Computed values

[r²SCAN+rVV10] RhCs₃O₃ (Cmcm): highest phonon frequency = 722 cm-1, highest longitudinal phonon frequency at gamma = 722 cm-1, mean phonon frequency = 201 cm-1, Debye temperature of the mean phonon frequency = 386 K, widest phonon gap = 364 cm-1, zero point energy = 37.4 meV/atom
[r2SCAN meta-GGA] Ta (tantalum metal) (P4̄2₁m): highest phonon frequency = 234 cm-1, mean phonon frequency = 129 cm-1, Debye temperature of the mean phonon frequency = 247 K, widest phonon gap = 0 cm-1, zero point energy = 23.9 meV/atom, isochoric specific heat at 298 K = 0.133 J/(g K); vs measured: Ta (Im-3m): Debye temperature 247 K (extrapolated to infinite temperature)
[r2SCAN meta-GGA] PbCsPO₄ (Pnma): highest phonon frequency = 1087 cm-1, highest longitudinal phonon frequency at gamma = 1087 cm-1, mean phonon frequency = 367 cm-1, Debye temperature of the mean phonon frequency = 703 K, widest phonon gap = 309 cm-1, zero point energy = 68.2 meV/atom
[r2SCAN meta-GGA] SnCa₇N₆ (Ibam): highest phonon frequency = 694 cm-1, mean phonon frequency = 284 cm-1, Debye temperature of the mean phonon frequency = 544 K, widest phonon gap = 99 cm-1, zero point energy = 52.8 meV/atom, isochoric specific heat at 298 K = 0.606 J/(g K)
[r2SCAN meta-GGA] PdBaSi (P2₁3): highest phonon frequency = 321 cm-1, mean phonon frequency = 156 cm-1, Debye temperature of the mean phonon frequency = 299 K, widest phonon gap = 83 cm-1, zero point energy = 29.0 meV/atom, isochoric specific heat at 298 K = 0.259 J/(g K)
[r2SCAN meta-GGA] Zr₃Ba₂O₈ (C2/m): highest phonon frequency = 662 cm-1, mean phonon frequency = 314 cm-1, Debye temperature of the mean phonon frequency = 603 K, widest phonon gap = 0 cm-1, zero point energy = 58.5 meV/atom, isochoric specific heat at 298 K = 0.385 J/(g K)
[r2SCAN meta-GGA] Li3Sc3ZrSe8 (R-3m): highest phonon frequency = 325 cm-1, highest longitudinal phonon frequency at gamma = 325 cm-1, mean phonon frequency = 162 cm-1, Debye temperature of the mean phonon frequency = 310 K, widest phonon gap = 0 cm-1, zero point energy = 30.1 meV/atom
[r2SCAN meta-GGA] Ba4Cu2Sc2O9 (Fmmm): highest phonon frequency = 730 cm-1, mean phonon frequency = 267 cm-1, Debye temperature of the mean phonon frequency = 512 K, widest phonon gap = 0 cm-1, zero point energy = 49.7 meV/atom, isochoric specific heat at 298 K = 0.394 J/(g K)
[r2SCAN meta-GGA] KPt2S3 (R-3m): highest phonon frequency = 366 cm-1, mean phonon frequency = 207 cm-1, Debye temperature of the mean phonon frequency = 396 K, widest phonon gap = 83 cm-1, zero point energy = 38.4 meV/atom, isochoric specific heat at 298 K = 0.257 J/(g K)
[r2SCAN meta-GGA] monoclinic calcium pyroniobate: highest phonon frequency = 893 cm-1, highest longitudinal phonon frequency at gamma = 889 cm-1, mean phonon frequency = 353 cm-1, Debye temperature of the mean phonon frequency = 677 K, widest phonon gap = 12 cm-1, zero point energy = 65.7 meV/atom
[r2SCAN meta-GGA] Ba2SeO5 (I4mm): highest phonon frequency = 830 cm-1, highest longitudinal phonon frequency at gamma = 830 cm-1, mean phonon frequency = 320 cm-1, Debye temperature of the mean phonon frequency = 614 K, widest phonon gap = 171 cm-1, zero point energy = 59.5 meV/atom
[r²SCAN+rVV10] EuRbI₃ (Cmcm): highest phonon frequency = 141 cm-1, highest longitudinal phonon frequency at gamma = 141 cm-1, mean phonon frequency = 67 cm-1, Debye temperature of the mean phonon frequency = 129 K, widest phonon gap = 0 cm-1, zero point energy = 12.5 meV/atom
[r2SCAN meta-GGA] Rh₂PrGe₂ (I4/mmm): highest phonon frequency = 255 cm-1, mean phonon frequency = 161 cm-1, Debye temperature of the mean phonon frequency = 309 K, widest phonon gap = 35 cm-1, zero point energy = 29.9 meV/atom, isochoric specific heat at 298 K = 0.240 J/(g K)
[r2SCAN meta-GGA] K₂SbCO₇P (P2₁/m): highest phonon frequency = 1735 cm-1, highest longitudinal phonon frequency at gamma = 1735 cm-1, mean phonon frequency = 451 cm-1, Debye temperature of the mean phonon frequency = 865 K, widest phonon gap = 334 cm-1, zero point energy = 83.8 meV/atom
[r2SCAN meta-GGA] MgBi₂Ba₃O₉ (P3̄m1) (remark: has imaginary modes; may be too low, without LO-TO splitting): highest phonon frequency = 678 cm-1
[r²SCAN+rVV10] Al2Se3 (P3m1): highest phonon frequency = 467 cm-1, highest longitudinal phonon frequency at gamma = 467 cm-1, mean phonon frequency = 205 cm-1, Debye temperature of the mean phonon frequency = 393 K, widest phonon gap = 34 cm-1, zero point energy = 38.1 meV/atom
[r²SCAN+U] tokyoite (Ba₂MnV₂O₉H) (remark: has imaginary modes): highest phonon frequency = 3079 cm-1, highest longitudinal phonon frequency at gamma = 3079 cm-1
[r2SCAN meta-GGA] Cu2IrO5 (C2/c) (remark: may be too low, without LO-TO splitting): highest phonon frequency = 703 cm-1
[r2SCAN meta-GGA] Au₂S (aurous sulfide) (Pn3̄m): highest phonon frequency = 405 cm-1, mean phonon frequency = 170 cm-1, Debye temperature of the mean phonon frequency = 327 K, widest phonon gap = 205 cm-1, zero point energy = 31.7 meV/atom, isochoric specific heat at 298 K = 0.160 J/(g K)
[r2SCAN meta-GGA] Ca2Pt3O8 (C2/m): highest phonon frequency = 667 cm-1, highest longitudinal phonon frequency at gamma = 665 cm-1, mean phonon frequency = 375 cm-1, Debye temperature of the mean phonon frequency = 720 K, widest phonon gap = 48 cm-1, zero point energy = 69.8 meV/atom
[r²SCAN+rVV10] Al₂Mg₃Se₆ (R3): highest phonon frequency = 393 cm-1, highest longitudinal phonon frequency at gamma = 393 cm-1, mean phonon frequency = 201 cm-1, Debye temperature of the mean phonon frequency = 386 K, widest phonon gap = 47 cm-1, zero point energy = 37.4 meV/atom
[r2SCAN meta-GGA] InNaSi₂O₆ (C2/c): highest phonon frequency = 1152 cm-1, highest longitudinal phonon frequency at gamma = 1152 cm-1, mean phonon frequency = 457 cm-1, Debye temperature of the mean phonon frequency = 877 K, widest phonon gap = 115 cm-1, zero point energy = 85.1 meV/atom
[r2SCAN meta-GGA] VCu₃Te₂Se₂ (Cmm2): highest phonon frequency = 349 cm-1, highest longitudinal phonon frequency at gamma = 342 cm-1, mean phonon frequency = 160 cm-1, Debye temperature of the mean phonon frequency = 306 K, widest phonon gap = 93 cm-1, zero point energy = 29.7 meV/atom
[r²SCAN+rVV10] BaAl2Se2S2 (Cccm): highest phonon frequency = 493 cm-1, mean phonon frequency = 214 cm-1, Debye temperature of the mean phonon frequency = 411 K, widest phonon gap = 49 cm-1, zero point energy = 39.8 meV/atom, isochoric specific heat at 298 K = 0.377 J/(g K)
[r²SCAN+U] Mg3VO4 (P2/c): highest phonon frequency = 683 cm-1, highest longitudinal phonon frequency at gamma = 682 cm-1, mean phonon frequency = 387 cm-1, Debye temperature of the mean phonon frequency = 742 K, widest phonon gap = 0 cm-1, zero point energy = 72.0 meV/atom
[r²SCAN+rVV10] rock-salt potassium bromide: highest phonon frequency = 169 cm-1, highest longitudinal phonon frequency at gamma = 169 cm-1, mean phonon frequency = 96 cm-1, Debye temperature of the mean phonon frequency = 184 K, widest phonon gap = 10 cm-1, zero point energy = 17.9 meV/atom; vs measured: zone-centre LO phonon 163 cm⁻¹ (rock-salt, single crystal, from assignment of second-order Raman spectra), Debye temperature 174 K (calorimetric, limit T to 0 K)
[r2SCAN meta-GGA] Sc2(HPO3)3 (P63/m): highest phonon frequency = 2506 cm-1, mean phonon frequency = 649 cm-1, Debye temperature of the mean phonon frequency = 1245 K, widest phonon gap = 1235 cm-1, zero point energy = 120.7 meV/atom, isochoric specific heat at 298 K = 0.746 J/(g K)
[r2SCAN meta-GGA] Cu₉BaSi₄ (I4/mcm): highest phonon frequency = 343 cm-1, mean phonon frequency = 190 cm-1, Debye temperature of the mean phonon frequency = 364 K, widest phonon gap = 14 cm-1, zero point energy = 35.3 meV/atom, isochoric specific heat at 298 K = 0.393 J/(g K)
[r2SCAN meta-GGA] HgAg₂GeS₄ (Pc): highest phonon frequency = 392 cm-1, highest longitudinal phonon frequency at gamma = 392 cm-1, mean phonon frequency = 172 cm-1, Debye temperature of the mean phonon frequency = 331 K, widest phonon gap = 67 cm-1, zero point energy = 32.1 meV/atom
[r2SCAN meta-GGA] SnCr₄Se₈ (R3̄m): highest phonon frequency = 264 cm-1, mean phonon frequency = 149 cm-1, Debye temperature of the mean phonon frequency = 286 K, widest phonon gap = 0 cm-1, zero point energy = 27.7 meV/atom, isochoric specific heat at 298 K = 0.322 J/(g K)
[r2SCAN meta-GGA] TmN (thulium mononitride) (Fm3̄m): highest phonon frequency = 600 cm-1, highest longitudinal phonon frequency at gamma = 559 cm-1, mean phonon frequency = 288 cm-1, Debye temperature of the mean phonon frequency = 553 K, widest phonon gap = 0 cm-1, zero point energy = 53.6 meV/atom
[r²SCAN+rVV10] SbTeI (C2/m): highest phonon frequency = 179 cm-1, highest longitudinal phonon frequency at gamma = 179 cm-1, mean phonon frequency = 89 cm-1, Debye temperature of the mean phonon frequency = 171 K, widest phonon gap = 0 cm-1, zero point energy = 16.6 meV/atom